Calculated properties

Crystal & Space group & Case & Functional & Remark & Result \\
\hline
gas-phase ion-pair formation e⁻ + SnMe3Ph → SnMe3⁺ + Ph⁻ + e⁻ & - & - & PBE0-D3(BJ)//ωB97X-D3(BJ) & not checked against measurements & thermochemical threshold energy at 0 K 8.68 eV \\
gas-phase addition of N₂H₄ to MoO₂Br₂ to form MoO(NH₂NH)(OH)Br₂ & - & - & ωB97X-D3(BJ) & - & H-N distance (broken bond, in the product) 4.06 Å; H-N Mayer bond order (broken bond, in the product) 0.00; Mo-N distance (new bond in the product) 1.96 Å; Mo-N Mayer bond order (new bond in the product) 1.53; H-O distance (new bond in the product) 0.97 Å; H-O Mayer bond order (new bond in the product) 0.93 \\
gallium mononitride (GaN) & - & Mnᵢ migration, path: the lowest for long-range travel within one plane, charge +2 & HSE06 & not checked against measurements & migration barrier 1.53 eV \\
van der Waals heterostructure of monolayer SnSe₂ on polar monolayer In₂S₃ (α-In₂Se₃ structure) & - & 1×1 on 1×1, polar layer lattice-matched by strain and polarized toward SnSe₂, contact on its tetrahedral side & HSE06 on r2SCAN+rVV10 geometries & not checked against measurements & calculated band gap 0.92 eV \\
gas-phase reaction Si(vinyl)(OMe)3 → Si(OMe)3 + vinyl & - & - & a collision-limit estimate on r2SCAN-D4//PBE0-D3(BJ) & not checked against measurements & log10 of an upper bound on the high-pressure rate constant in s⁻¹ (200 °C) -24.9; log10 of an upper bound on the high-pressure rate constant in s⁻¹ (300 °C) -17.2; log10 of an upper bound on the high-pressure rate constant in s⁻¹ (400 °C) -11.8 \\
a-HfO₂ slab with 6.7 surface OH per nm² & - & tetrakis(ethylmethylamido)hafnium adsorbed on a full inhibitor layer of trimethoxy(propyl)silane (bound by Si(nPr)(OMe)3 + H* → SiC5H13O2* + CH4O; 2.5 per nm²), in-plane cell area 1.19 nm² & transition-state theory on ωB97M-V//r2SCAN+rVV10 & not checked against measurements; one patch of a glass that a learned potential made; with estimated vibrations & log10 of the rate constant of molecular desorption in s⁻¹ (150 °C) 11.7 \\
the reactant complex of the gas-phase reaction Al(CH3CH(CH3)O)(CH3)2 + cyclo[OSiH2OSiH2] → Al(OSiH2OSiH2OCH(CH3)2)(CH3)2 & - & singlet; second reactant: a molecular model of a siloxane ring of two Si; surface modeled: silica & ωB97M-V//ωB97X-D3(BJ) & not checked against measurements & enthalpy at 298 K relative to the separated reactants -87.8 kJ/mol \\
Ru(C₂H₄)F₄* on Al-terminated RuAl(100) & - & - & rev-vdW-DF2 & this method missed its lab check & formation energy (against Ru(s), CH4(g), HF(g) and H2(g)) -3.16 eV \\
[Hf(C₂H₅O₂)(OH)₃(H₂O)](aq) & - & distorted octahedral, singlet, ligand bound by 1 alcohol O and 1 alcohol OH, protonated at coordinated alcohol O; ligand, in any protonation state: ethylene glycol & ωB97M-V/SMD//B3LYP-D4 with no outer waters & - & Wiberg bond order from Hf to the ligand's alcohol O 0.71; Wiberg bond order from Hf to the ligand's alcohol OH 0.29; lowest Wiberg bond order from Hf to hydroxide 0.77; highest Wiberg bond order from Hf to hydroxide 0.82; Wiberg bond order from Hf to water 0.27 \\
InGaZnO4 & P2/m & Hf on In's site next to interstitial O, Ga and Zn ordered in rows, charge +2, spin 1/2, on the In site with 6 O at a mean 2.19 Å, about Cs symmetry, nucleus: In with 6 O at 2.16 to 2.24 Å, 4.76 Å from the atom with the most spin & DD-PBE0 on HSE06 geometries & the isotropic part lacks core polarization & isotropic ¹¹⁵In hyperfine coupling a -7.18 MHz; axial ¹¹⁵In hyperfine coupling b (A∥ = a + 2b) 0.17 MHz \\
H-covered Ge(001)-2×1 & - & reaction H* + H* → H2(g) (recombinative desorption) at the two atoms of one dimer (Ge-H and Sn-H), 2.56 nm² cell & HSE06-D3(BJ)//r2SCAN+rVV10 & not checked against measurements; the surface rearranged as it relaxed & reaction energy (to the separated products) 1.04 eV; reaction energy (to the adsorbed products, before desorption) 0.94 eV; desorption energy of the gaseous product 0.10 eV \\
hydroxylated α-cristobalite SiO₂(101) (single silanols, 4.9 OH/nm²) & - & C atom (in C3H9Si; bonded to 3 H and Si; one of 3 alike) of the adsorbed product of the step O-H* + SiMe3Cl → O-SiMe3* + HCl, surface concentration Γ = 0.61 nm⁻² & PBEsol ΔSCF on r2SCAN+rVV10 geometries & its lab check passed, but had no case like this; the product may have lower forms & core-level C 1s binding energy (from the vacuum level of the adsorbate-free surface, calibrated to one measured line) 289.60 eV \\
adsorbed CH₃NH on Mo(321) & - & - & rev-vdW-DF2 & - & net Bader charge on the adsorbate -0.50 e; work function change on adsorption (one adsorbate per 1.11 nm²) -0.38 eV; highest harmonic wavenumber of the adsorbate 3339 cm-1 \\
copper dialuminide (CuAl₂) & I4/mcm, tetragonal & freestanding [110]-oriented nanowire, 0.62 nm in diameter,, 18-atom Al₁₂Cu₆ repeat unit & r2SCAN & magnetic here, unlike the bulk, perhaps spuriously & mean change in bond length on relaxing from the ideal cut -2.0 %; largest distance between nuclei across the wire 4.7 Å \\
beta-trisilicon tetranitride & - & Irᵢ, net magnetization 2 μB (q = +1), 1 μB (q = 0) & HSE06 & such values missed their lab check & emission width at 0 K (electron capture at charge +1) 0.40 eV; emission width at 0 K (hole capture at charge 0) 0.48 eV \\
clean Si(001)-2×1 & - & band of the Si-H stretch of SiH bonded to two Si and Sn (one mode per cell) at the reacting site after the step SiH4(g) → SiH3* + H* (at the two atoms of one dimer (bare Si and bare Sn)), 2.4 nm² cell & r2SCAN+rVV10 & the product may have lower forms & harmonic wavenumber 2161 cm-1; anharmonic wavenumber (Morse estimate) 2082 cm-1; harmonic wavenumber with D in place of H 1555 cm-1 \\
the reaction CH3CH2C(O)CHCHCHCH* + O* → CH3CHC(O)CHCHCHCH* + OH* on Ir(111) & - & - & RPBE//rev-vdW-DF2 & the barrier may be too low, as DFT didn't follow the whole path & activation barrier from the separately adsorbed reactants 1.04 eV \\
gas-phase dissociation SbHMe → SbMe + H & - & - & ωB97M-V//ωB97X-D3(BJ) & not checked against measurements & bond dissociation energy at 0 K 2.63 eV \\
Si₃H₈ adsorbate on the silicon-terminated (111) face of TiSi₂ in the C54 structure & - & - & rev-vdW-DF2 & some starts fell apart, so it may be short-lived & zero-point energy change on adsorption -0.03 eV; net Bader charge on the adsorbate -0.58 e; work function change on adsorption (one adsorbate per 1.36 nm²) -0.08 eV; highest harmonic wavenumber of the adsorbate 2154 cm-1 \\
Sc(CH3NC(CH3)NCH2)(Me-amd) adsorbed on Al/Sc-terminated Al3Sc(111) & - & Me-amd: N,N'-dimethylacetamidinate & RPBE//rev-vdW-DF2 & the same calculation in rev-vdW-DF2 missed its lab check & formation energy (against Sc(s), CH4(g), NH3(g) and H2(g)) 8.19 eV \\
amorphous Ta3N5 & - & one H2O molecule, at one cell's lowest site, centred 2.36 Å from the nearest atom of the undisturbed glass, closest contact H to N 1.85 Å, at rest & r2SCAN+rVV10 & a learned potential made the glass; bonds of the glass change; for the intact gas, which may also react with the glass & harmonic wavenumber of the guest with the glass held still (highest mode) 3100 cm-1; harmonic wavenumber of the guest with the glass held still (2nd highest mode) 3080 cm-1; harmonic wavenumber of the guest with the glass held still (3rd highest mode) 1530 cm-1; harmonic wavenumber of the guest with the glass held still (4th highest mode) 960 cm-1; harmonic wavenumber of the guest with the glass held still (5th highest mode) 840 cm-1; harmonic wavenumber of the guest with the glass held still (6th highest mode) 620 cm-1 \\
bare Cu(111) versus hydroxylated monoclinic ZrO2(-111), with 4.5 bridging OH per nm² & - & initial uptake of tetrakis(ethylmethylamido)hafnium with no inhibitor, precursor at 10 Pa & transition-state theory on r2SCAN+rVV10 (no better than guessing on published processes) & this method missed its lab check on sticking probabilities; first steps on ideal surfaces, not a film's selectivity; this approach missed its lab check on selectivity; uptake on Cu(111) may be too high; uptake on ZrO2 may be too high & log10 of the uptake rate on Cu(111) over that on ZrO2 (150 °C) 0.0; log10 of the uptake rate on Cu(111) over that on ZrO2 (250 °C) 0.0; log10 of the uptake rate on Cu(111) over that on ZrO2 (350 °C) 0.0 \\
the gas-phase dissociation SbCl2(SMe)⁻ → SbCl2⁻ + SMe & - & - & ωB97M-V//ωB97X-D3(BJ) & not checked against measurements; a ground state's spin is unsure & dissociation energy at 0 K 2.31 eV \\
bare Cu(111) & - & reaction HfCp(NMe2)3 → C11H22HfN3* + H* (by C-H scission; HfCp(NMe2)3 = (cyclopentadienyl)tris(dimethylamido)hafnium) at a full inhibitor layer of pivalic acid (bound by tBuCOOH → C5H9O2* + ½ H2; 3.4 per nm²), 1.48 nm² cell, gas at 10 Pa & transition-state theory on r2SCAN+rVV10 & not checked against measurements; a product has no bond to the surface, and might desorb; an unconfirmed saddle; assumes that the H is carried off; the inhibitors move aside, over an unknown barrier; with estimated vibrations & log10 of the net rate per site in s⁻¹, ignoring competing reactions (150 °C) -12.2; log10 of the net rate per site in s⁻¹, ignoring competing reactions (250 °C) -10.4; log10 of the net rate per site in s⁻¹, ignoring competing reactions (350 °C) -9.1 \\
interstitial H near the amorphous-SiO₂-on-amorphous-InGaZnO₄ interface (model 2) & - & z = 1.5 Å into a-SiO₂ (z = 0 at interface 1), nearest bonded atoms 1 O at q = +1 and 1 O at q = -1 & HISS & one site in one model; includes a wider rearrangement of the stack; the H stays a proton, with its electrons on the stack's own atoms; its depth differs with its charge; the same calculation in HSE06 missed its lab check & effective correlation energy U (charge 0) -1.61 eV \\
gas-phase dissociative ionization e⁻ + SnCl3(OtBu) → SnCl2(OtBu) + Cl⁺ + 2 e⁻ & - & - & ωB97M-V//ωB97X-D3(BJ) & not checked against measurements & thermochemical threshold energy at 0 K 16.61 eV \\
HfZrO4 & Pc & La on Zr's site, polar orthorhombic phase, Hf and Zr in alternate (001) planes, charge +2, spin 3/2, about C1 symmetry, nucleus: O with 2 Hf at 2.09 to 2.32 Å, 1 Zr at 2.26 Å and 1 O at 2.29 Å, 2.81 Å from the atom with the most spin & DD-PBE0 on HSE06 geometries & a lower, rearranged state exists; the ground state is unsure; the defect's images may have set the spin's place & isotropic ¹⁷O hyperfine coupling a -15.0 MHz; axial ¹⁷O hyperfine coupling b (A∥ = a + 2b) -29.4 MHz; quadrupole coupling eQVzz/h of ¹⁷O -9.19 MHz; net spin on the atom (in its Voronoi cell) 0.558 electrons \\
monoclinic (P21/c) Hf0.5Zr0.5O2 with Y on 6.25% of the cation sites and compensating vacancies on 1.56% of the O sites & - & clamped to the polar phase's (001) plane at +3% biaxial strain, in its own lowest orientation, one quasi-random Hf15Zr15Y2O63 cell & HSE06 on r2SCAN+rVV10 geometries & not checked against measurements & energy relative to the polar Pca21 film -117.8 meV per formula unit \\
SiHBr adsorbed on Si-terminated tetragonal WSi2(112) & - & - & rev-vdW-DF2 & this method missed its lab check; the surface itself rearranges & formation energy (against SiH4(g), HBr(g) and H2(g)) -1.59 eV \\
a-TiO₂ slab with 4.1 surface OH per nm² & - & reaction C6H6N* + H2O → aniline + OH* at a full inhibitor layer of aniline (bound by aniline + OH* → C6H6N* + H2O; 2.7 per nm²), 1.46 nm² periodic slab, gas held at 10 Pa & transition-state theory on optB88-vdW//r2SCAN+rVV10 & r2SCAN+rVV10 missed its lab check on layers' densities and losses; a lower path may exist; one patch of a glass that a learned potential made & Arrhenius activation energy of the reaction from the adsorbed state (250 °C) 0.42 eV; log10 of the rate constant of the reaction from the adsorbed state in s⁻¹ (250 °C) 8.5; log10 of the reverse rate constant in s⁻¹ (250 °C) 5.3; log10 of the reaction probability per collision (250 °C) -2.1 \\
a-InZnO (In:Zn = 1:2) & - & Zn atom (bonded to 4 O at 1.91 to 2.28 Å), pristine structure from quench run 1 & HSE06 on r2SCAN geometries & such values missed their lab check; a learned potential made the glass & quadrupole coupling C_Q of ⁶⁷Zn 52.3 MHz \\
Si–H bond rupture in aqueous medium with F⁻ as the etching species (SiGe represented by the cluster SiH₂(GeH₃)–H) & - & associative pathway, 3 additional explicit waters, etchant concentration 1 mol/L & ωB97M-V/SMD//B3LYP-D4 & this method missed its lab check & Gibbs energy barrier at 25 °C (largest rise from the reactants or any minimum reached first) 115.9 kJ/mol; log10 of the Eyring rate per bond in s⁻¹ (25 °C, 1 mol/L of etchant) -7.5; log10 of the second-order Eyring rate constant per bond in L mol⁻¹ s⁻¹ (25 °C, dilute limit) -7.5 \\